Compound  Case  Theory  Remark  Optimal packing density in terms of energy per molecule, comparing 2.22 and 2.77 [molecules/nm²]
hydroxylated wurtzite ZnO(0001), with 5.6 bridging OH per nm²  ordered monolayer of the aminosilane C12H29NSi (O-H* + R-SiMe2(NMe2) → O-SiMe2R* + HNMe2, R = octyl)  rev-vdW-DF2  this kind of calculation missed its lab check; the polar slab has an unscreened field  2.22